{"formula": "hambergite (Be2BO4H)", "xc": "HSE06+D3", "remark": "of the electrons alone, at long wavelengths", "refractive index": 1.59, "birefringence": 0.0745, "observed": "refractive index = 1.59 (hambergite, at 589 nm, mean refractive index), size of the birefringence = 0.072 (hambergite, single crystal, at 589 nm)"}
{"formula": "scheelite-type sodium periodate", "xc": "BLYP", "remark": "of the electrons alone, at long wavelengths", "refractive index": 1.74, "birefringence": 0.0510, "observed": "refractive index = 1.743 (H0_4, tetragonal, at 589 nm, along c)"}
{"formula": "potassium chloride", "xc": "HSE06", "remark": "of the electrons alone, at long wavelengths", "refractive index": 1.48, "birefringence": 0.000, "observed": "refractive index = 1.4903 (face-centered cubic)"}
{"formula": "chalcopyrite zinc silicon phosphide", "sg": "I-42d, no. 122", "case": "r2SCAN-optimized structure", "xc": "r²SCAN with independent particles and HSE06's gap", "remark": "at long wavelengths", "refractive index": 3.01, "birefringence": 0.0107, "observed": "refractive index = 3.06 (at 900 nm, in the basal plane, 300 K), size of the birefringence = 0.0065 (at 2066 nm, 77 K)"}
{"formula": "chalcopyrite zinc germanium phosphide", "sg": "I-42d, no. 122", "xc": "PBE+D3", "remark": "of the electrons alone, at long wavelengths", "refractive index": 3.45, "birefringence": 0.0444, "observed": "refractive index = 3.09 (chalcopyrite), size of the birefringence = 0.039 (single crystal, positive (ne > no))"}
{"formula": "LiF", "sg": "Fm-3m", "case": "on the r2SCAN structure", "xc": "r²SCAN with independent particles and r²SCAN's gap, at long wavelengths", "refractive index": 1.41, "birefringence": 0.000, "observed": "refractive index = 1.3915 (single crystal, at 589 nm, 293 K)"}
{"formula": "dolomite calcium magnesium carbonate", "sg": "R-3, no. 148", "xc": "RPBE", "remark": "of the electrons alone, at long wavelengths", "refractive index": 1.64, "birefringence": 0.185, "observed": "refractive index = 1.62 (dolomite, at 589 nm, mean of principal indices), size of the birefringence = 0.179 (dolomite, single crystal, at 589 nm, maximum birefringence)"}
{"formula": "SrGa2S4", "sg": "Fddd", "xc": "r²SCAN+D3", "remark": "of the electrons alone, at long wavelengths", "refractive index": 2.21, "birefringence": 0.217}
{"formula": "zinc-blende aluminum phosphide", "xc": "r2SCAN", "remark": "of the electrons alone, at long wavelengths", "refractive index": 2.69, "observed": "refractive index = 3 (zincblende, 298 K)"}
{"formula": "rock-salt rubidium bromide", "sg": "Fm-3m, no. 225", "xc": "r²SCANh", "remark": "of the electrons alone, at long wavelengths", "refractive index": 1.54, "birefringence": 0.000, "observed": "refractive index = 1.553 (single crystal, at 589 nm, 298 K)"}
{"formula": "BaTm2ZnO5", "sg": "Pnma", "xc": "revPBE", "remark": "of the electrons alone, at long wavelengths", "refractive index": 2.11, "birefringence": 0.0192}
{"formula": "rock-salt barium oxide", "case": "r2SCAN-optimized structure", "xc": "r²SCAN with independent particles and HSE06's gap, at 589 nm", "refractive index": 1.97, "birefringence": 0.000, "observed": "refractive index = 1.93 (rock salt)"}